First-principles data

DFT (LDA) run on 1T-HfTe2 (P-3m1), Zr substituting for Hf, 1 in 9 finished: DOS near E_F (about ±0.4 eV) = 0.283 states/eV per atom